DFT results

We ran PBE on AuNb7 (space group Im-3m, No. 229) (remark: doubtful: it includes the strain energy of another functional's geometry) and found that its ΔE_mix vs. Im-3m Nb and Im-3m Au is -52.97 meV atom⁻¹.